{"compound": "Fe2Sn13", "space_group": "P-1", "method": "r²SCAN", "largest spin moment within a sphere [μB]": 1.86}
{"compound": "Sc13Co2", "space_group": "No. 2", "method": "r²SCAN", "largest spin moment within a sphere [μB]": 0.46}
{"compound": "Ca2MgFeSi4O12", "space_group": "No. 5", "method": "r2SCAN+U", "largest spin moment within a sphere [μB]": 3.47}
{"compound": "Cs2Li2PuO4", "space_group": "No. 12", "method": "r2SCAN+U", "largest spin moment within a sphere [μB]": 3.57}